Calculated properties

GFN1-xTB (tight binding) run on monoclinic TlTi5Se8 in C2/m, external pressure of 2 GPa (remark: doubtful: it relaxed to a cell whose proportions differ from the given one's by over 8%) finished: density of states within about 0.4 eV of the Fermi level = 1.659 states/eV per atom
optB88-vdW run on Ti5S2Se8 in P-3m1 finished: density of states within about 0.4 eV of the Fermi level = 0.300 states/eV per atom
DFT (PBEsol) run on δ-MoN in P63mc, -2% uniaxial strain along [1-100] (remark: doubtful: the cells may differ in a second way, such as a distortion that only some of them made, so their differences needn't come from the stated change) finished: density of states within about 0.4 eV of the Fermi level = 0.419 states/eV per atom, energy relative to the unstrained cell = 6.586 meV/atom, uniaxial stress, positive in tension = -9.969 GPa
DFT (PBEsol) run on monoclinic Ag9CuIn2Sn4 in Cm, ε_[100] = +3%, uniaxial finished: density of states within about 0.4 eV of the Fermi level = 0.289 states/eV per atom, energy relative to the unstrained cell = 2.662 meV/atom, uniaxial stress, positive in tension = 1.272 GPa
DFT (PBEsol) run on monoclinic ordered Si0.25Ge1.75Mo in Pm, (001)-plane biaxial strain: +0.5% finished: density of states within about 0.4 eV of the Fermi level = 0.140 states/eV per atom, energy relative to the unstrained cell = 0.722 meV/atom, mean in-plane stress, positive in tension = 1.791 GPa
DFT (PBEsol) run on monoclinic Ti6CN5 in C2/m finished: density of states within about 0.4 eV of the Fermi level = 0.359 states/eV per atom
DFT (PBEsol) run on hexagonal Nb2VN3 in P-6m2, +3.6% biaxial (0001) strain at constant perpendicular cell length finished: density of states within about 0.4 eV of the Fermi level = 0.259 states/eV per atom, energy relative to the unstrained cell = 59.17 meV/atom, mean in-plane stress, positive in tension = 24.75 GPa
DFT (PBE) run on tetragonal MnFe2CoNi8 in P4/mmm, -4.5% axial strain along [001] at fixed cross-section finished: density of states within about 0.4 eV of the Fermi level = 0.872 states/eV per atom, spin polarisation near the Fermi level = -37.56 %, largest spin moment on one atom = 2.977 μB, energy relative to the unstrained cell = 22.30 meV/atom, uniaxial stress, positive in tension = -14.06 GPa
r2SCAN meta-GGA run on Sb8Se3Te in P3m1, on the lattice of Bi8Se3Te (remark: doubtful) finished: density of states within about 0.4 eV of the Fermi level = 0.448 states/eV per atom
PBEsol+SOC run on ZrW3Si4 in Cmc21 finished: density of states within about 0.4 eV of the Fermi level = 0.600 states/eV per atom
DFT-LDA run on Ge2Si5C5 in Cm, at 12 GPa finished: density of states within about 0.4 eV of the Fermi level = 0.257 states/eV per atom
r2SCAN meta-GGA run on Si7Ge3Sn4 in R3m finished: density of states within about 0.4 eV of the Fermi level = 0.097 states/eV per atom
PBE+U run on spinel Ni3O4 finished: density of states within about 0.4 eV of the Fermi level = 0.585 states/eV per atom
optB86b-vdW run on tetragonal CaPdCoSb2 in P-4m2 finished: density of states within about 0.4 eV of the Fermi level = 0.758 states/eV per atom, largest spin moment on one atom = 0.905 μB
r2SCAN meta-GGA run on monoclinic NiAgIn2 in C2/m finished: density of states within about 0.4 eV of the Fermi level = 0.385 states/eV per atom
DFT (PBE) run on monoclinic Hf3ScTi4Si8 in Pm, (001)-plane biaxial strain: +0.8% finished: density of states within about 0.4 eV of the Fermi level = 0.408 states/eV per atom